DFT results

As₃GaIn₃P (0 1 0) surface in Cm, 10.5 Å thick by HSEsol → E_vac − E_CBM 4.0 eV
In2AlP3 in Cmc21, (110) surface, 11.9 Å film by HSE12s → E_vac − E_CBM 3.6 eV
Br₆Ca₂Hg in C2/m, isolated sheet, 1 ML by r2SCAN+D3(BJ)-ATM → E_vac − E_CBM 4.7 eV
calcium zirconium trioxide (CaZrO₃) in R3c, (11-20)-oriented surface, 11.3 Å thick by HSE → E_vac − E_CBM 1.6 eV
Cs2KI3 in P-3m1, (11-20) surface, 10.5 Å film by GGA-PBEsol → E_vac − E_CBM 1.7 eV
Al₂O₇Rb₂Sb₂ (10-11) surface in P-3m1, 12.7 Å thick by PBEsol+D3(BJ) → E_vac − E_CBM 2.5 eV
bismuth pyrotitanate (Bi₂Ti₂O₇) in C2/m, (1 1 0)-oriented surface, 5.6 Å thick by vdW-DF3-opt2 → E_vac − E_CBM 4.6 eV
gadolinium orthovanadate (GdVO₄) in I4₁/a, (0 0 1)-oriented surface, 5.6 Å thick by PBEsol+SOC → E_vac − E_CBM 4.3 eV
RbTlS in P3m1, (11-20) surface, 10.7 Å film by HSE → E_vac − E_CBM 1.9 eV
As₂MgO₆ (11-20) surface in P-31m, 4.8 Å thick by SCAN+rVV10 → E_vac − E_CBM 5.4 eV
ClH₂La in R-3m, isolated sheet, 3-layer stack by rVV10 → E_vac − E_CBM 4.1 eV
cadmium diiodide (CdI₂), Hg incorporated on the Cd sublattice (Hg_Cd) in a sheet, 1-in-12 replacement by vdW-DF2 → E_vac − E_CBM 4.8 eV